formula & space group & system & theory & remark & energy of formation [eV/atom] \\
\hline
tetragonal thulium nickel borocarbide (TmNi₂B₂C) & I4/mmm & - & SevenNet-l3i5 (machine-learned potential) & - & -0.56 \\
monoclinic Al₂B₃N₃P₂ & Cm & - & r²SCAN & - & -0.65 \\
rhombohedral Nb₄TiCN₄ & R3m & - & PBEsol & doubtful: it includes the strain energy of another functional's geometry & -1.26 \\
SnC8Si & P1 & P1 order with 80% unlike pairs & PBE & doubtful: it includes the strain energy of another functional's geometry & 0.83 \\
trigonal Cd₅MgS₂Se₄ & P3m1 & - & PBE+D3 & - & -0.77 \\
rhombohedral LiNbS₃ & R-3c & - & MACE-MPA-0 (machine-learned potential) & - & -0.83 \\
W3MoS12 & P4/mmm & - & PBE & - & -0.08 \\
orthorhombic KAuTe₅ & Ibam & - & PBE & - & -0.26 \\